Computed values

* O6 Sn1 V2 (space group P$\bar{3}$1m), point defect Sn$_{i}^{×}$, relative to the pure elements, supercell of 27 atoms: r²SCAN+rVV10 (remark: doubtful: it includes the strain energy of another functional's geometry) E$_{f}$ 4.62 eV
* Al1 Ga7 S2 Se6 (space group P3m1), point defect Vac$_{Se}^{×}$ (site 6 of 6), relative to the pure elements, supercell of 48 atoms: mBEEF (remark: doubtful: it includes the strain energy of another functional's geometry) E$_{f}$ 2.85 eV
* Ca2 Cu4 Ge3 Zn1 (space group P$\bar{4}$m2), point defect Zn$_{Cu}^{×}$ (site 2 of 3), relative to the pure elements, supercell of 30 atoms: MS-B86bl (remark: doubtful: it includes the strain energy of another functional's geometry) E$_{f}$ 0.01 eV
* Se3 Te4 Y8 Zn1 (space group R$\bar{3}$m), point defect Vac$_{Te}^{×}$ (site 1 of 2), relative to the pure elements, supercell of 32 atoms: r²SCAN+SOC (remark: doubtful: it includes the strain energy of another functional's geometry) E$_{f}$ 4.24 eV
* CdZn2S3 (space group R3m), neutral Zn vacancy (site 1 of 2), 24-atom cell, from the pure elements: DFT-LDA (remark: doubtful: it includes the strain energy of another functional's geometry) E$_{f}$ 4.24 eV
* Ag2 K1 Sb1 Se4 (space group I$\bar{4}$2m), point defect Vac$_{Ag}^{×}$, relative to the pure elements, supercell of 32 atoms: r²SCAN+SOC (remark: doubtful: it includes the strain energy of another functional's geometry) E$_{f}$ 0.43 eV
* Cd5 Pb1 S3 Se3 (space group Cm), point defect Se$_{i}^{×}$, relative to the pure elements, supercell of 36 atoms: MACE-MPA-0 (machine-learned potential) E$_{f}$ 1.01 eV
* cubic cesium manganese trichloride, point defect H$_{i}^{×}$, relative to the pure elements, supercell of 30 atoms: DFT (PBEsol) E$_{f}$ 1.57 eV
* RuCo2CuAl4 (space group P4/mmm), neutral Ru vacancy, 32-atom cell, from the pure elements: HSE06 hybrid DFT (remark: doubtful: it includes the strain energy of another functional's geometry) E$_{f}$ 3.01 eV
* Co2 Ga1 Y2 (space group P4/mbm), point defect Vac$_{Y}^{×}$, relative to the pure elements, supercell of 30 atoms: PET-OMat-S (machine-learned potential) (remark: doubtful: it relaxed to a cell whose proportions differ from the given one's by over 8%) E$_{f}$ 3.15 eV
* Au1 Ba6 Pt2 (space group P$\bar{3}$1m), point defect Vac$_{Ba}^{×}$, relative to the pure elements, supercell of 27 atoms: HSE06 hybrid DFT (remark: doubtful: it includes the strain energy of another functional's geometry) E$_{f}$ 1.97 eV
* Ba1 Cu1 Si1 (space group P4/nmm), point defect Vac$_{Si}^{×}$, relative to the pure elements, supercell of 24 atoms: r²SCAN+SOC E$_{f}$ 1.25 eV